Calculated properties

Formula & Space group & Case & Theory & Result \\
\hline
Ba2Zr2AsP & Imma, orthorhombic & - & r2SCAN & calculated density 4.746 g/cm3; mean nearest-neighbour distance 2.943 Å; a 6.026 Å; cell parameter along the b axis 6.026 Å; lattice parameter c 21.70 Å; average Zr-site bond length (8 nearest neighbors) 2.891 Å \\
MgCdO2 & I-42d, tetragonal & at 12 gigapascals & HSE06 & volume 11.9 Å3/atom \\
half-Heusler TiCoAs & F-43m & - & B1WC & calculated energy gap 2.04 eV \\
NbPd & P4/mmm, tetragonal & - & LDA & Debye temperature from elastic constants 385.1 K \\
Cu2TlAlS4 & I-42m, tetragonal & - & r2SCAN & formation energy from the elements -0.66 eV per atom \\
HfNbCGa & P6_3mc, hexagonal & same cell size and shape as HfNbCSn & PBEsol & phonon-induced electrical resistivity parallel to the basal plane at 300 K 32.64 μΩ-cm; phonon-limited electrical resistivity ρ_c at 300 K 28.75 μΩ-cm; electron-phonon coupling constant λ 0.274; electronic mean free path at T = 300 K 8.254 nm \\
NiSnSb & Pmn2_1, orthorhombic & - & HSE06 & calculated energy gap 0.00 eV \\
La2Al3Si & Pmm2, orthorhombic & - & PBEsol & formation energy from the elements -0.57 eV per atom \\